DFT (r2SCAN) predicts that CaSbO2I in Cmmm has an E_f of -2.0 eV/atom.
DFT (r2SCAN) gives BeSrSi₂N₄ in P6̄2c a calculated energy gap of 3.4 eV.